With HSE06 ΔSCF on r²SCAN+rVV10 geometries, we obtain for a C atom (in C4H11O2Si; bonded to 3 H and C) of the adsorbed product of the step O-Si(nPr)(OMe)2* + H2O → O-Si(nPr)(OH)(OMe)* + MeOH (earlier: Si(nPr)(OMe)3 binds at O-H and loses OMe as MeOH) on α-cristobalite SiO2(101) with 4.9 single silanols per nm² (coverage 0.61 per nm²) (remark: not checked against measurements; the product may have lower forms) a core-level C 1s binding-energy shift (relative to C bonded to 3 H and C in gaseous Si(nPr)(OMe)3) of -0.34 eV.